Computed values

Q: What does r2SCAN+rVV10 give for Be3 Cd4 S8 Zn1 (space group P$\bar{4}$, no. 81)?
A: The mean atomic volume is 19.6 A^3/atom.

Task: estimate the r²SCAN result for Ta8Cu7Hg2 (space group I4/mmm).
Answer: net magnetization 0.00 μ_B/atom

Q: What does HSE give for As12 Ga23 P11 Si2 (space group P3m1, no. 156)?
A: The mean atomic volume is 21.6 A^3/atom.

Q: What does GGA-PBEsol give for the Cu3 Li1(10$\bar{1}$1) surface (space group P6$_3$/mmc, no. 194)?
A: The surface formation energy is 1.40 J m-2.

Q: What does HSE give for Cu1 Li1 S3 Si1 (space group Cc, no. 9)?
A: The calculated minimum vertical gap between the valence and conduction bands is 3.28 eV.

Q: What does r²SCAN give for the Au2 Ba2 Ge1(121) surface (space group Immm, no. 71)?
A: The WF is 1.94 eV.

Q: What does HSE give for Cd(OH)F (space group R3m)?
A: The calculated band gap is 4.00 eV.

Q: What does GGA-PBEsol give for the Ir1 O6 Ti2(110) surface (space group P4$_2$/mnm, no. 136)?
A: The WF is 6.09 eV.

Task: estimate the r2SCAN+rVV10 result for KTaW2Te3 (space group P21/m).
Answer: ΔE$_f$ -0.42 eV/atom

Task: estimate the r2SCAN+rVV10 result for ZnGa2GeAs4 (space group I-4).
Answer: bulk modulus 74 GPa

Task: estimate the r²SCAN result for the Au3 Lu1 O6 Sc2(10$\bar{1}$0) surface (space group P6$_3$/mcm, no. 193).
Answer: surface formation energy 1.08 J m-2

Q: What does r²SCAN give for the Bi1 C1 La3(012) surface (space group Pnma, no. 62)?
A: The WF is 2.60 eV.

Task: estimate the r²SCAN result for O12 Sc4 Sn3 (space group P$\bar{1}$, no. 2).
Answer: density ρ 5.48 g/cc, energy relative to competing phases 29 meV atom⁻¹ and cohesive energy E$_c$ 6.04 eV/atom

Task: estimate the RPBE result for the monoclinic Cu$_6$Sn$_5$(110) surface.
Answer: WF 4.08 eV

Q: What does HSE give for As4 Cs2 In2 K2 Mg1 (space group Pban, no. 50)?
A: The calculated minimum vertical gap between the valence and conduction bands is 1.58 eV.

Task: estimate the r2SCAN+U+rVV10 result for the (001) surface of Cu2TaO4 (space group P-1).
Answer: surface formation energy 0.74 J m-2

Task: estimate the r2SCAN+U result for AuGe7V16O48 (space group P-1).
Answer: mean atomic volume 10.2 A^3/atom

Q: What does r2SCAN+rVV10 give for Cl1 Te1 Y1 (space group Pnma, no. 62)?
A: The G is 16 GPa and the elastic modulus (E) is 41 GPa.

Task: estimate the r2SCAN+rVV10 result for corundum-type Lu$_2$S$_3$.
Answer: ΔE$_f$ -2.32 eV/atom

Q: What does r²SCAN give for Cd1 O28 Si8 Tc1 Y6 (space group P1, no. 1) (remark: the magnetic order is undecided)?
A: The net magnetization is 0.07 μ_B/atom.

Task: estimate the r2SCAN+rVV10 result for IrSiTe (space group P21/c).
Answer: net magnetization 0.00 μ_B/atom

Q: What does r²SCAN give for KHfO(AsO4) (space group Pna21)?
A: The ΔE$_f$ is -2.51 eV/atom.

Q: What does r2SCAN+rVV10 give for NaW3Se3 (space group P63/m)?
A: The net magnetization is 0.00 μ_B/atom.

Task: estimate the r²SCAN result for Bi3 O16 Sn1 Ta3 W1 (space group P$\bar{1}$, no. 2).
Answer: bulk modulus 100 GPa

Q: What does r2SCAN+rVV10 give for Be1 Ga2 P4 Sn1 (space group I$\bar{4}$, no. 82)?
A: The net magnetization is 0.00 μ_B/atom.

Task: estimate the HSE result for B1 Bi1 O5 Te1 (space group P$\bar{1}$, no. 2).
Answer: calculated minimum vertical gap between the valence and conduction bands 3.87 eV and calculated E$_g$ (with SOC) 3.55 eV

Q: What does r²SCAN give for double perovskite Sr$_2$AlTaO$_6$?
A: The bulk modulus is 188 GPa.

Q: What does r²SCAN give for the Cs1 Lu4 O8 Rb3(10$\bar{1}$4) surface (space group R$\bar{3}$m, no. 166)?
A: The surface formation energy is 1.20 J m-2.

Q: What does r2SCAN+rVV10 give for Al1 Cs1 Si1 Te2 Zr2 (space group I$\bar{4}$m2, no. 119)?
A: The G is 41 GPa and the elastic modulus (E) is 101 GPa.

Q: What does a learned potential, on a structure that the potential relaxed and DFT didn't give for I1 K1 O1 P2 Sr4 (space group I4/mcm, no. 140)?
A: The volume of the MLFF-optimized structure without DFT optimization is 29.39 A^3/atom, the MLIP formation energy (MLIP-relaxed structure, no DFT relaxation) is -1.612 eV/atom and the ΔE$_{MLIP}$ vs. competing phases (MLIP-relaxed, not DFT-relaxed) is 150 meV atom⁻¹.

Task: estimate the r2SCANh result for Ag4(SO4)Te (space group P213).
Answer: mean atomic volume 16.7 A^3/atom

Q: What does r2SCANh give for Be1 Ca16 La7 O48 Sb8 (space group P1, no. 1) (remark: the magnetic order is undecided)?
A: The largest atomic magnetic moment is 0.62 μB.